Computed values

crystal; symmetry; method; energy of formation [eV/atom]; measured
ZnAuF3; P21/c; r²SCAN; -1.83; -
RhSF; P2/m; r²SCAN; -0.81; -
W4Tc; I4/mmm, no. 139; r²SCAN; 0.04; -
Ba2Sr2BiSbTe; P212121; r2SCAN+rVV10; -1.48; -
dirhodium trisulfide; R-3, no. 148; r²SCAN; -0.56; Rh2S3 (orthorhombic, Pbcn): formation enthalpy = -243 kJ/mol, or -0.504 eV/atom (298 K)
MoGe2P6; P-1, no. 2; r2SCAN+rVV10; -0.09; -
GeV2S7; P1, no. 1; r2SCAN+rVV10; -0.72; -
Gd3O4; Pnma, no. 62; r²SCAN; -3.45; -
BaTi2Se5; Cm, no. 8; r²SCAN; -1.55; -
Ni2InGaO5; P63/mmc; r2SCAN+U; -1.54; -
CrFe3As3; C2/m; r2SCAN+rVV10; -0.13; -
NaAgF2; R-3m, no. 166; r²SCAN; -2.03; -
Ba2CaCoFe2F14; C2/c; r2SCAN+U; -3.35; -
V3Zn3C; Fd-3m; GGA-PBEsol; -0.28; -
Sr4CoPd3; Amm2, no. 38; r²SCAN; -0.36; -
FeScTaO5; P21/c, no. 14; r2SCAN+U; -3.03; -
KMn2H5; Cmmm, no. 65; r²SCAN; -0.08; -
WMn5Al2; P4/mmm, no. 123; r²SCAN; -0.14; -
YCF7; P21/c, no. 14; r2SCAN+rVV10; -3.10; -
Hf5Nb3; Pmma; GGA-PBEsol; 0.01; -
AuHfTiO5; P-1, no. 2; r2SCAN+U; -2.65; -
MoMnRh6; P-6m2, no. 187; r2SCAN+rVV10; -0.24; -
BaAg3P; Cmcm, no. 63; r²SCAN; -0.49; -
Ba2Ni2TeIO12; C2, no. 5; r2SCAN+U; -1.46; -